Simulation summary

amorphous SiO2 network averaging 1/6 OH group per Si atom (model stoichiometry Si36O75H6), reaction Si-OH + NH3 → Si-NH2 + H2O of one molecule with one Si-OH bond, at one 1.61 Å bond selected for a low transition-state energy, attacked Si coordinated by 4 O, leaving O by 1 H and 1 Si, Si–O–H angle 131°; PBE0-D3(BJ) on r²SCAN+rVV10 geometries (remark: the glass is a bond-switching model; the highest of 2 saddles); theoretical gamma-point energy gap of the simulation cell at the TS geometry 7.59 eV
amorphous Al2O3, reaction Al-O + HF → Al-F + H-O of one molecule with one Al-O bond, at one 1.88 Å bond picked for a low transition state, with the attacked Al bonded to 5 O, and the leaving O to 3 Al at angles of 94° and 131° to the bond; PBE0-D3(BJ) on r²SCAN+rVV10 geometries (remark: a learned potential made the glass); theoretical supercell bandgap at the Γ point prior to insertion of the molecule 6.23 eV; theoretical zone-centre energy gap of the cell before the neighbouring molecule reacts 6.20 eV; theoretical gamma-point energy gap of the simulation cell at the TS geometry 6.25 eV; theoretical HOMO–LUMO gap of the product cell at Γ 6.24 eV